Calculated properties

At the DFT (r2SCAN) level, TiSn2 (Fddd) shows a bulk resistivity at room temperature of 18.9 micro-ohm cm.
At the DFT (r2SCAN) level, HfTi4N4 (I4/m) shows a bulk resistivity at room temperature of 41.0 micro-ohm cm.
According to DFT (r2SCAN), LaRhGe2 (Cmcm) has a bulk resistivity at room temperature of 30.9 micro-ohm cm.
According to DFT-PBEsol, LaZnAl (C2/m) has a bulk resistivity at room temperature of 51.2 micro-ohm cm.
According to DFT-PBEsol, Ti2Pd3Pt3 (P63/mmc) has a bulk resistivity at room temperature of 24.5 micro-ohm cm.
At the DFT-PBEsol level, La3V2N6 (I4/mmm) shows a bulk resistivity at room temperature of 70.4 micro-ohm cm.
At the DFT (r2SCAN) level, Hf5TiC6 (C2/m) shows a bulk resistivity at room temperature of 15.0 micro-ohm cm.
According to DFT (r2SCAN), MgPt3Ga3 (R-3) has a bulk resistivity at room temperature of 27.3 micro-ohm cm.
According to DFT (r2SCAN), HfReSi (P-62m) has a bulk resistivity at room temperature of 46.2 micro-ohm cm.
At the DFT (r2SCAN) level, B2 ScIr shows a bulk resistivity at room temperature of 3.1 micro-ohm cm.
At the DFT (r2SCAN) level, Zr6C5 (C2/m) shows a bulk resistivity at room temperature of 20.4 micro-ohm cm.
According to DFT (r2SCAN), HoPt4 (Cmmm) has a bulk resistivity at room temperature of 24.9 micro-ohm cm.